Q: What does PBE+D3(BJ) give for the (001) surface of KO4Cl in Pnma (10.9 Å film) (remark: doubtful: it includes the strain energy of another functional's geometry)?
A: The γ_surf is 0.21 J m-2.

Q: What does PBEsol give for a (001) slab of TiWAl in Fmm2 (20.9 Å film)?
A: The density of electronic states g(E) within roughly 0.2 eV on either side of the Fermi level is 1.013 states/eV per atom.

Task: estimate the PBE result for a (11-20) slab of HfZrCN in P3m1 (4.8 Å film).
Answer: mean nearest-neighbor separation 2.128 Å, film thickness measured between the outermost atomic centers 3.171 Å and shortest interatomic distance d_min 2.062 Å

Task: estimate the PBEsol result for a (100) slab of HfVO4 in P2_1 (14.4 Å film).
Answer: calculated E_g 0.00 eV

Task: estimate the PET-OMAD-S (machine-learned potential) result for vanadium substituting for molybdenum in TaNbMo2Al12 in Pmmm (1 in 4).
Answer: ΔE_sub -0.08 eV

Q: What does PET-OMat-S (machine-learned potential) give for the neutral phosphorus vacancy in zinc-blende gallium phosphide (32-atom cell, Ga-rich)?
A: The defect formation energy is 2.33 eV.

Experimentally, undoped GaN (zinc blende, F-43m) has a band gap of 3.28 eV (direct).
Task: estimate the PBEsol result for carbon substituting for nitrogen in beta-gallium nitride (1 in 16).
Answer: calculated largest energy gap near the Fermi level 1.619 eV and calculated HOMO-LUMO energy gap ΔE_HL 0.000 eV

Q: What does PBEsol give for a (010) slab of ordered In0.25Al0.75As in Cm (6.1 Å film)?
A: The γ_surf is 0.77 J m-2.